| compound | symmetry | theory | remark | net spin moment [μB/atom] |
|---|---|---|---|---|
| BiAsO4 | P21/c | r²SCAN | - | 0.00 |
| Pr$_{2}$Cu$_{5}$Al$_{5}$ | Pmmm | r²SCAN | 4f moments left out | 0.00 |
| Ho3Sc2S7 | Cm | r²SCAN | 4f moments left out | 0.00 |
| Mn$_{2}$Pd$_{4}$AlSn | R$\bar{3}$m | r²SCAN | - | 1.11 |
| Pt$_{5}$Te$_{4}$ | P2$_{1}$/c | r²SCAN | - | 0.00 |
| BiGaO$_{3}$ | R3c | r²SCANh | - | 0.00 |
| Ti$_{2}$ZnGe$_{3}$ | Amm2 | PBEsol | - | 0.00 |
| Ag$_{2}$GeSeS$_{2}$ | Cc | r²SCAN | - | 0.00 |
| Ta$_{3}$C | R$\bar{3}$m | r²SCAN | - | 0.00 |
| Sr2Ge3O8 | C2/m | r²SCAN0 | - | 0.00 |
| ordered BeTe$_{0.5}$Se$_{0.5}$ | I$\bar{4}$2d | HSE06+D3 | - | 0.00 |
| stannite-type CuZn$_{2}$GaS$_{4}$ | - | r²SCAN | - | 0.00 |
| La2CuSi | Amm2 | r²SCAN | - | 0.22 |
| Sc$_{8}$GaS$_{4}$ | I4/m | r²SCAN | - | 0.00 |
| ScInS3 | I41/amd | HSE06 | - | 0.00 |
| Sc$_{2}$PdIn$_{8}$ | P4/mmm | r²SCAN | - | 0.00 |
| Li$_{2}$O | Fm$\bar{3}$m | r²SCAN0 | - | 0.00 |
| CsErO2 | P63/mmc | r²SCAN | 4f moments left out | 0.00 |
| Dy5Mg2 | I4/mmm | r²SCAN | 4f moments left out; the magnetic order is undecided | 0.00 |
| Ho4As3S | I4/mmm | r²SCAN | 4f moments left out | 0.00 |
| Lu2MgS4 | Pnma | HSE06 | - | 0.00 |
| chalcopyrite AgInSe$_{2}$ | I$\bar{4}$2d | HSE06 | - | 0.00 |
| In$_{4}$(P$_{2}$S$_{6}$)$_{3}$ | P2$_{1}$/c | r²SCAN+rVV10 | - | 0.00 |
| ordered Mg$_{0.5}$Cd$_{0.5}$SiP$_{2}$ | I$\bar{4}$ | r²SCANh | - | 0.00 |
| BaMo2(PO4)3 | Cc | r²SCAN+U | - | 0.00 |
| NbV$_{3}$O$_{8}$ | Amm2 | HSE06 | - | 0.33 |
| Cd$_{2}$SiS$_{4}$ | I$\bar{4}$2m | HSE06 | - | 0.00 |
| orthorhombic CuS | - | r²SCAN+rVV10 | - | 0.00 |
| SmRuC$_{2}$ | Cmcm | r²SCAN | 4f moments left out; the magnetic order is undecided | 0.00 |
| TlAs3O8 | P-3 | HSEsol | - | 0.00 |
| YAlO3 | Pnma | r²SCAN | - | 0.00 |
| OsP$_{4}$ | C222$_{1}$ | r²SCAN | - | 0.00 |